- Nb5HfC4 (C2/m, #12): r2SCAN volume 13.4 Å³/atom
- lithium diphosphate (P-1, #2): HSE06 static relative permittivity 5.3
- HgGa2O4 (Fd-3m): r2SCAN heat of formation -1.56 eV atom⁻¹
- InAgGeSe4 (I-4, #82): AMSET without the carriers' screening of phonons (r2SCAN's bands fitted to HSE06's, with spin-orbit coupling) Fröhlich scattering fraction for electrons in the impurity-free crystal at 900 K 95 %, ratio of the maximum n-type power factor along the best axis to the worst-axis power factor at the same carrier concentration (AMSET, 900 K) 1.4, AMSET-calculated best-axis power factor (PF) at 900 K, maximized over electron concentration 6.5 μW/(cm K²), n-type electrical conductivity from AMSET at a carrier density of 10¹⁹ cm⁻³ and T = 900 K 114 S/cm, AMSET carrier mobility at an n-type doping level of 10¹⁹ cm⁻³ and T = 900 K 71 cm2/V·s
- GaInTe3 (Cc, #9), (010) face: r2SCAN ionization potential (IP) 5.20 eV
- Sc5N4 (R-3m, #166): r2SCAN net magnetization 0.00 μB/atom
- mercury ferrite (Fd-3m, #227), temperature: 300: HSE06 fractional four-phonon scattering rate Γ_4/Γ_tot of heat-carrying phonons at 300 K from the HSE06 Boltzmann transport equation (BTE) 11.6 %, phonon MFP at 50% of cumulative κ_L at 300 K from the HSE06 Boltzmann transport equation 16.6 nm
- RuMn4V5 (P4/mmm, #123), without spin polarization: r2SCAN bulk modulus B 264 GPa
- HgCu2SiTe2Se2 (Fmm2, #42): r2SCANh volume 25.2 Å³/atom
- chromous phosphate (P21/c, #14): Boltzmann equation in r2SCAN+U (remark: without scattering by spins) lattice thermal conductivity anisotropy κ_max/κ_min at 300 K (r2SCAN+U, BTE) 1.38, lowest directional κ_L at 300 K (r2SCAN+U, phonon BTE) 5.35 W/(m K), r2SCAN+U direction-averaged lattice thermal conductivity κ_L at 300 K 6.03 W/(m K)
- Y2CaS4 (Pnma, #62): r2SCAN+rVV10 vertical energy gap from the conduction band edge to the next band up 0.58 eV, minimum splitting between the top two valence bands near the VBM 0.11 eV, hole effective mass in the lightest direction 0.37 m₀, m_h* along the heaviest direction 2.84 m₀, splitting between the spin-up and spin-down valence band maxima 0.00 eV, separation ΔE between the top valence band and the next lower band at the hole band edge 0.24 eV
- Ni34Tc3O40 (I4/mmm): r2SCAN+U net magnetization 0.12 μB/atom
- Mo7B3 (P63mc): r2SCAN minimum over directions of the phonon-limited resistivity ρ at 300 K (r2SCAN, with SOC correction if any) 130.59 μΩ·cm
- BaAl4O7 (Pnma), temperature: 300, mass of: Ba, mass: 46.0: Boltzmann equation in r2SCAN, with Ba's mass set to 46 mean fractional linewidth ⟨Γ/ω⟩ at T = 300 K from the phonon BTE (r2SCAN, one element assigned a different mass) 2.71 %, relative coherence contribution to the lattice thermal conductivity at 300 K (BTE, r2SCAN, one element's mass changed) 30.25 %, 4-phonon to total scattering rate ratio τ_4ph⁻¹/τ_tot⁻¹ for heat-carrying modes with one element's mass rescaled (phonon BTE, r2SCAN, 300 K) 13.6 %, phonon mean free path at 50% cumulative lattice thermal conductivity at 300 K (BTE, r2SCAN, one element's mass changed) 2.7 nm
- Nb2Ce5O12 (C2/m, #12): Boltzmann equation in r2SCAN (remark: without scattering by electrons or spins) lattice thermal conductivity anisotropy ratio κ_max/κ_min at 300 K (BTE, r2SCAN) 1.30, minimum principal component of κ_ph(300 K) from the BTE at the r²SCAN level 4.96 W/(m K), κ_l,avg at T = 300 K (r²SCAN) 5.73 W/(m K)
- Zn5Se4S (Imm2, #44): r2SCAN+rVV10 volume 21.8 Å³/atom
- MgCu2SiS4 (I-42m, #121): r2SCANh calculated smallest valence-to-conduction band separation at the same k-point 2.88 eV, D_calc 3.43 g/cm^3, formation energy ΔE_cp relative to the most competing phases -17 meV per atom [lab value: MgCu2SiS4 (orthorhombic, Pmn21): band gap = 3.2 eV; MgCu2SiS4 (phase not stated): density = 3.392 g/cm³ (X-ray density, orthorhombic)]
- Sr2RhO4 (I41/acd): r2SCAN, with independent particles imaginary part of the film's refractive index at 248 nm 0.60, n_film(248 nm) 2.36
- forsterite (Mg2SiO4) (Pnma): r2SCAN+U optical permittivity ε_opt 2.72, lowest optical phonon frequency 103 cm⁻¹, highest phonon frequency at Γ with the non-analytical term correction 1076 cm⁻¹, inverse effective dielectric constant (1/ε_∞ − 1/ε_0) 0.222
- NbCs3O4 (Imm2, #44): HSE06 calculated bandgap 4.76 eV
- LiNbO3-type nickel(II) titanate, (11-20) face: r2SCAN+U ionization potential (IP) 6.80 eV
- Sn2BeMgP4 (I-4, #82): r2SCAN D_calc 3.67 g/cm^3, formation energy ΔE_cp relative to the most competing phases 30 meV per atom, crystal binding energy relative to isolated atoms 3.52 eV atom⁻¹
- Pt3Cs2Se4 (Fmmm, #69): r2SCAN+rVV10 phonon thermal conductivity κ_ph in the direction where it is highest, from the Boltzmann equation with r2SCAN at 300 K 2.89 W/(m K)
- SnMg2GeN4 (Pmn21, #31), temperature: 300, grain: 20, mass of: Ge, mass: 24.3: Boltzmann equation in the hybrid HSE06, with Ge's mass set to 24.3 average κ_L at 300 K (HSE06 BTE, one element's mass modified) 49.55 W/(m K), maximum directional κ_lat at T = 300 K from the phonon BTE with HSE06 force constants and an artificial mass for one element 55.04 W/(m K), lowest directional κ_L at 300 K from the HSE06 phonon Boltzmann transport equation with one element's mass modified 41.94 W/(m K), phonon thermal conductivity anisotropy (highest/lowest direction) at 300 K from the Boltzmann equation in HSE06, with mass substitution on one element 1.31, HSE06-BTE mean phonon thermal conductivity κ_ph at 300 K with no isotope disorder and the mass of one element substituted 54.12 W/(m K), mean frequency-normalised phonon broadening at 300 K from HSE06 Boltzmann transport with one element's atomic mass artificially changed 0.37 %
- GaGeO3 (P-31m), (10-11) surface: r2SCAN ionization potential (IP) 7.17 eV
- Co4Mn3Ge (R-3m, #166), (11-26) face: r2SCAN surface formation energy 2.37 J m-2
- CdHgSeS (R3m, #160), temperature: 300, mass of: Hg, mass: 112.4: Boltzmann equation in r2SCAN, with Hg's mass set to 112.4 relative coherence contribution to the lattice thermal conductivity at 300 K (BTE, r2SCAN, one element's mass changed) 7.34 %, 4-phonon to total scattering rate ratio τ_4ph⁻¹/τ_tot⁻¹ for heat-carrying modes with one element's mass rescaled (phonon BTE, r2SCAN, 300 K) 46.1 %, phonon mean free path at 50% cumulative lattice thermal conductivity at 300 K (BTE, r2SCAN, one element's mass changed) 7.6 nm, lattice thermal conductivity along the a axis at 300 K from the Boltzmann transport equation in r2SCAN with the atomic mass of one element changed 1.42 W/(m K), b-direction κ_ph at 300 K from the Peierls–Boltzmann equation at the r²SCAN level, with one element assigned a different atomic mass 1.42 W/(m K), c-axis lattice thermal conductivity at 300 K from the Boltzmann transport equation in r2SCAN with the atomic mass of one element altered 1.03 W/(m K)
- ZrPbO4 (I41/a, #88): r2SCAN+rVV10 volume 12.1 Å³/atom
- LiSrBi (Pnma): G0W0 from r2SCAN G0W0 Fermi surface complexity factor for holes 1.0, G₀W₀ quasiparticle hole mass in the direction of smallest mass 0.12 m₀, m_h* (G0W0, heaviest direction) 0.44 m₀, assured G₀W₀ valence-band complexity factor 1.0, assured hole density-of-states effective mass (G0W0) 0.21 m₀
- Sc3SbTe2 (R-3m, #166): Meep, on r2SCAN+rVV10 wire-grid polarizer extinction ratio at 193 nm 22.6 dB, TM transmittance of the wire-grid polarizer at 193 nm 29 %
- Sn2Cu5 (Cmcm, #63): PBEsol G 38 GPa, Young's modulus E 103 GPa
- Ti6N5 (C2/m): r2SCAN+DMFT at 600 K with no U on the anions, paramagnetic, from the conductivity under 0.5 eV DMFT plasma frequency from the optical conductivity below 0.5 eV 4.28 eV